Computed values

Formula	Symmetry	Method	Result
Al2Cs2OS3	R-3m, no. 166	PBE	CBM effective mass 0.32 m₀
InO3Sc	R3c, no. 161	SevenNet-l3i5+D3(BJ) (machine-learned potential)	atomic volume 12 A^3/atom